[LAK] Ag1 C2 Sb1 Ti4 in P-6m2: D(E) averaged from about 0.2 eV below to about 0.2 eV above E_F = 0.518 states/eV per atom
[r2SCAN+SOC] PbGe in P63mc, on the lattice of SnGe: D(E) averaged from about 0.2 eV below to about 0.2 eV above E_F = 0.079 states/eV per atom
[LDA] anti-CdI2-type dititanium oxide, -1% axial strain in the [1-100] direction: D(E) averaged from about 0.2 eV below to about 0.2 eV above E_F = 0.362 states/eV per atom, Fermi velocity averaged over the Fermi surface = 3.823 10⁵ m/s, E_strain = 1.022 meV/atom, σ_uniaxial (tensile > 0) = -2.834 GPa
[vdW-DF-cx] B1 Co1 Lu1 N1 in P4/nmm: D(E) averaged from about 0.2 eV below to about 0.2 eV above E_F = 0.245 states/eV per atom
[rev-vdW-DF2] Al3N2Sb in P3m1, on the lattice of Al3N2As: D(E) averaged from about 0.2 eV below to about 0.2 eV above E_F = 0.422 states/eV per atom
[PBEsol] Cu2HgPbS4 in I-42m, at 2 GPa: D(E) averaged from about 0.2 eV below to about 0.2 eV above E_F = 0.263 states/eV per atom
[MS-PBEl] Cu1 Hf1 W1 in P4/nmm: D(E) averaged from about 0.2 eV below to about 0.2 eV above E_F = 0.449 states/eV per atom
[r²SCAN] Ag1 Cu1 In2 Ni2 in P3m1, (11-20) in-plane biaxial strain of -3%, no out-of-plane cell relaxation: D(E) averaged from about 0.2 eV below to about 0.2 eV above E_F = 0.425 states/eV per atom, E_strain = 25.98 meV/atom, mean in-plane stress σ_∥ (positive = tensile) = -10.22 GPa
[PBEsol] ScZn2Sb in I4/mmm, on the lattice of ScAu2Sb: D(E) averaged from about 0.2 eV below to about 0.2 eV above E_F = 0.688 states/eV per atom, Fermi velocity averaged over the Fermi surface = 5.426 10⁵ m/s, ħω_p (directional average) = 6.067 eV, intraband plasma energy for polarisation parallel to the basal plane = 5.756 eV, Drude ħω_p (c-axis component) = 6.644 eV, directionally averaged resistivity–mean free path product = 9.066 10⁻¹⁶ Ω m²
[TPSS] HfN in P-62m: D(E) averaged from about 0.2 eV below to about 0.2 eV above E_F = 0.606 states/eV per atom
[HSE06] Mo8 W1 in I4/mmm: D(E) averaged from about 0.2 eV below to about 0.2 eV above E_F = 0.422 states/eV per atom
[PBEsol+SOC] Au1 Hf2 Pd1 in Fm-3m: D(E) averaged from about 0.2 eV below to about 0.2 eV above E_F = 1.011 states/eV per atom